- Ga2TiHfZr8 (I4/mmm, #139): r²SCAN+rVV10+SOC calculated energy gap 0.00 eV
- Mo2InKO8 (P-3m1, #164): PBEsol (remark: without LO-TO splitting) highest-frequency Γ mode without LO–TO splitting 966 cm⁻¹
- FeMnO3 (R3, #146): r2SCAN enthalpy of formation -1.85 eV/atom
- AlGa2In3Sb6 (P-4m2, #115): PET-OMat-S (machine-learned potential) B0 40 GPa
- ZrHf3CN3 (Pmm2, #25): optB88-vdW cell volume per atom 12.0 Å3/atom
- Li2InGaS3Se (P1): r²SCAN+D3(BJ)-ATM average high-frequency dielectric constant 4.792, mean long-wavelength refractive index 2.189
- chalcopyrite ZnSiP2, +1% biaxial strain in the (100) plane: r2SCAN unit-cell edge length c 10.56 Å, ρ_calc 3.382 g cm⁻³, mean nearest-neighbour (NN) spacing 2.288 Å, distance from silicon to the closest atom in its first coordination shell 2.260 Å, distance from silicon to the furthest atom in its first coordination sphere 2.262 Å, εzz (z normal to the (100) plane) -0.868 % [lab value: unstrained ZnSiP2 (I-42d): density 3.39 g/cm³ (X-ray); unstrained ZnSiP2 (chalcopyrite, I-42d): a = 5.4, c = 10.441 Å (298 K)]
- CuPdCa2P2 (P-6m2, #187): MACE-MPA-0 (machine-learned potential) Hill shear modulus 36.68 GPa, modulus of elasticity (Hill average) 94.24 GPa, C11 155.6 GPa, C12 70.75 GPa, C13 44.40 GPa, C33 78.25 GPa
- AuRbSeSO8 (P1, #1): HSE06 cell volume per atom 16.4 Å3/atom
- half-Heusler PdYSb, -1.2% biaxial strain in the (001) plane: PBEsol cell volume per atom 22.7 Å3/atom
- NbZnF6 (P312, #149), +0.8% biaxial strain in the (0001) plane: PET-OMAD-S (machine-learned potential) (remark: without LO-TO splitting) highest-frequency Γ mode without LO–TO splitting 596 cm⁻¹
- Ag3Mg5 (Cmmm, #65): HSE06 cell volume per atom 19.2 Å3/atom
- Hg4OTe3 (P3m1, #156): MACE-MPA-0 (machine-learned potential) enthalpy of formation -0.13 eV/atom
- Ga2In2Sb3As (P3m1, #156): r2SCAN cell volume per atom 30.5 Å3/atom
- SnSi4C5 (I-4m2): r2SCAN B0 206 GPa
- In2AlNAs2 (P3m1): HSEsol C33 170.5 GPa, C44 29.31 GPa, Poisson's ratio (Voigt–Reuss–Hill average) 0.325, Vickers hardness HV from an empirical formula 4.958 GPa, longitudinal sound velocity vl (polycrystalline) 4.810 km/s, S-wave velocity of the polycrystalline material 2.447 km/s
- ordered Ge0.125Si0.875 (P-43m, #215), +1.2% uniaxial strain along [111]: LDA calculated Eg^dir 0.251 eV
- AlNaS2 (P-3m1, #164): vdW-DF-C09 calculated Eg^dir 3.195 eV
- AuLaSrSTe2 (Cmcm, #63): PBEsol S-wave velocity of the polycrystalline material 1.984 km/s, elastic Debye temperature θD 216.6 K
- RhNiCuAl3 (Amm2): SG4 electronic density of states near the Fermi level (within about 0.2 eV) 0.363 states/eV per atom
- Ga2InBP4 (R3m, #160): PBEsol lowest optical phonon frequency at Γ (imaginary shown as negative) 49.41 cm⁻¹
- AlGa2CdBa (I-4m2, #119): HSE06 (remark: without LO-TO splitting) highest-frequency Γ mode without LO–TO splitting 225 cm⁻¹
- CsCl-type ZnY, at 0.5 GPa: r2SCAN electronic density of states near the Fermi level (within about 0.2 eV) 0.918 states/eV per atom, Fermi velocity averaged over the Fermi surface 3.750 10⁵ m/s
- LaTi2Ni (P4/mmm), on the lattice of LaSc2Ni: r2SCAN lowest optical phonon frequency at Γ (imaginary shown as negative) -55.87 cm⁻¹